Computed values

A surface Hf atom (bonded to 7 O; 1.6 Å below the adsorbate-free surface's top heavy atom) beside intact adsorbed acetone on hydroxylated m-HfO2(-111) with terminal and bridging OH coverages of 2.3 and 2.3 nm⁻² (adsorption density 0.76 nm⁻²) was studied in r2SCAN ΔSCF on r2SCAN+rVV10 geometries (remark: its lab check passed, but had no case like this; its calibration, in a metal, may not carry over; a bond of the surface opens; less sure for a transition metal in a compound), where its hafnium 4f7/2 ionisation energy referred to the adsorbate-free surface's vacuum level after calibration against a single measured line equals 21.61 eV.